Computed values

LDA+U predicts that Cd2SnCuO4 (P4mm) has a N(E) within ~0.2 eV of E$_F$ of 0.167 states/eV per atom. GGA-PBE gives tetragonal ordered InSb$_{0.5}$As$_{0.5}$ (P-4m2, tetragonal) (P-4m2 site ordering, fraction of unlike pairs = 22%) a mass per unit volume of 5.421 g/cm3, an average nearest-neighbour interatomic distance of 2.758 angstrom, an a of 4.528 angstrom and a lattice constant c of 19.11 angstrom.